We ran r2SCAN on Sc5Mg4 (space group P63/mcm) and found that its absorption of a small sphere in water (400 to 700 nm) is 23 μm²/μm³ and its absorption of a small sphere in water (700 to 1350 nm) is 7.2 μm²/μm³.

We ran r2SCAN on tetragonal Ba₂YPt₄Sn₃ intermetallic (space group P4̄m2) and found that its absorption of a small sphere in water (400 to 700 nm) is 22 μm²/μm³ and its absorption of a small sphere in water (700 to 1350 nm) is 7.3 μm²/μm³.

When tetragonal La₂Pt₄AgSi₃ (lanthanum platinum silver silicide) (space group P4̄m2) is calculated with r2SCAN, the absorption of a small sphere in water (400 to 700 nm) is 19 μm²/μm³ and the absorption of a small sphere in water (700 to 1350 nm) is 7.4 μm²/μm³.

When RhPd2Al3 (space group P-3m1) is calculated with r2SCAN, the absorption of a small sphere in water (400 to 700 nm) is 31 μm²/μm³ and the absorption of a small sphere in water (700 to 1350 nm) is 4.9 μm²/μm³.

When monoclinic MgAuZn₁₁ intermetallic (space group C2/m) is calculated with r2SCAN, the absorption of a small sphere in water (400 to 700 nm) is 7.1 μm²/μm³ and the absorption of a small sphere in water (700 to 1350 nm) is 2.2 μm²/μm³.

When rhombohedral Sr₂NiGa intermetallic (space group R3m) is calculated with r²SCAN+rVV10, the absorption of a small sphere in water (400 to 700 nm) is 42 μm²/μm³ and the absorption of a small sphere in water (700 to 1350 nm) is 8.1 μm²/μm³.

We ran r2SCAN on tetragonal Zr₂Ru₅InSi₂ (zirconium ruthenium indium silicide) (space group P4/mbm) and found that its absorption of a small sphere in water (400 to 700 nm) is 9.2 μm²/μm³ and its absorption of a small sphere in water (700 to 1350 nm) is 2.9 μm²/μm³.

When hexagonal LuAuIn intermetallic (space group P6̄2m) is calculated with r2SCAN, the absorption of a small sphere in water (400 to 700 nm) is 15 μm²/μm³ and the absorption of a small sphere in water (700 to 1350 nm) is 3.2 μm²/μm³.

We ran r2SCAN on cubic Ca₃Cu₆Ga₂ intermetallic (space group Im3̄m) and found that its absorption of a small sphere in water (400 to 700 nm) is 26 μm²/μm³ and its absorption of a small sphere in water (700 to 1350 nm) is 6.1 μm²/μm³.

We ran r2SCAN on tetragonal Pt₂AuIn intermetallic (space group I4/mmm) and found that its absorption of a small sphere in water (400 to 700 nm) is 19 μm²/μm³ and its absorption of a small sphere in water (700 to 1350 nm) is 5.7 μm²/μm³.

When CaIrPtAl2 (space group P4/nmm) is calculated with r2SCAN, the absorption of a small sphere in water (400 to 700 nm) is 20 μm²/μm³ and the absorption of a small sphere in water (700 to 1350 nm) is 6.0 μm²/μm³.

When orthorhombic NaPd₃Ge₂ (sodium palladium germanide) (space group Imma) is calculated with r2SCAN, the absorption of a small sphere in water (400 to 700 nm) is 18 μm²/μm³ and the absorption of a small sphere in water (700 to 1350 nm) is 6.2 μm²/μm³.

When orthorhombic La₂NiRhZn₄ intermetallic (space group Amm2) is calculated with r2SCAN, the absorption of a small sphere in water (400 to 700 nm) is 15 μm²/μm³ and the absorption of a small sphere in water (700 to 1350 nm) is 6.0 μm²/μm³.

We ran r2SCAN on WRh5 (space group Cmmm) and found that its absorption of a small sphere in water (400 to 700 nm) is 6.8 μm²/μm³ and its absorption of a small sphere in water (700 to 1350 nm) is 2.2 μm²/μm³.

When orthorhombic ordered In₁.₅Ga₁.₅Sn₄ (space group Immm) is calculated with r2SCAN, the absorption of a small sphere in water (400 to 700 nm) is 5.7 μm²/μm³ and the absorption of a small sphere in water (700 to 1350 nm) is 1.4 μm²/μm³.

We ran r²SCAN+rVV10 on rhombohedral Ca₂IrB (calcium iridium boride) (space group R3m) and found that its absorption of a small sphere in water (400 to 700 nm) is 21 μm²/μm³ and its absorption of a small sphere in water (700 to 1350 nm) is 10 μm²/μm³.

We ran r2SCAN on W2BeB (space group Amm2) and found that its absorption of a small sphere in water (400 to 700 nm) is 14 μm²/μm³ and its absorption of a small sphere in water (700 to 1350 nm) is 5.2 μm²/μm³.

We ran r2SCAN on hexagonal Sc₃Ni₂PdGa₃ intermetallic (space group P6̄2m) and found that its absorption of a small sphere in water (400 to 700 nm) is 14 μm²/μm³ and its absorption of a small sphere in water (700 to 1350 nm) is 5.8 μm²/μm³.

When tetragonal Mg₂NiAg intermetallic (space group P4/mmm) is calculated with r2SCAN, the absorption of a small sphere in water (400 to 700 nm) is 13 μm²/μm³ and the absorption of a small sphere in water (700 to 1350 nm) is 5.6 μm²/μm³.

We ran r2SCAN on monoclinic Rh₄Ir₂Pt₃ intermetallic (space group C2/m) and found that its absorption of a small sphere in water (400 to 700 nm) is 7.2 μm²/μm³ and its absorption of a small sphere in water (700 to 1350 nm) is 1.6 μm²/μm³.

When orthorhombic ZrNb₃Ru₄ intermetallic (space group Pmmm) is calculated with r2SCAN, the absorption of a small sphere in water (400 to 700 nm) is 7.7 μm²/μm³ and the absorption of a small sphere in water (700 to 1350 nm) is 5.6 μm²/μm³.

When TiFe4Si2 (space group P42/mnm) is calculated with r2SCAN, the absorption of a small sphere in water (400 to 700 nm) is 15 μm²/μm³ and the absorption of a small sphere in water (700 to 1350 nm) is 4.3 μm²/μm³.

We ran r2SCAN on Ti4VAu3 (space group P4/mmm) and found that its absorption of a small sphere in water (400 to 700 nm) is 16 μm²/μm³ and its absorption of a small sphere in water (700 to 1350 nm) is 5.5 μm²/μm³.

We ran r2SCAN on InGa5 (space group P4/mmm) and found that its absorption of a small sphere in water (400 to 700 nm) is 2.0 μm²/μm³ and its absorption of a small sphere in water (700 to 1350 nm) is 0.69 μm²/μm³.